Simulation summary

[r²SCAN+rVV10] clean (100) surface of TiN, tricarbonyl(trimethylenemethane)ruthenium adsorbed on a full inhibitor layer of 1,2-ethanedithiol (bound by ethanedithiol → C2H5S2* + ½ H2; 3.4 per nm²), simulation cell cross-section 1.78 nm² (remark: its electronic state is in doubt; the reference layer relaxed to a lower form): closest O···Ti contact, O of the molecule to Ti of the surface = 2.87 Å, z(Ru, precursor) − z(top heavy atom, undisturbed layer) = 1.9 Å, Bader charge of the adsorbate = -0.06 e
[r²SCAN+rVV10] bare TiSi2(001) in the C54 phase, H2O adsorbed on a full inhibitor layer of bis(dimethylamino)dimethylsilane (bound by SiMe2(NMe2)2 → SiC4H12N* + C2H6N*; 1.3 per nm²), simulation cell cross-section 1.57 nm² (remark: the slab has a lower form): closest O···Ti contact, O of the molecule to Ti of the surface = 2.21 Å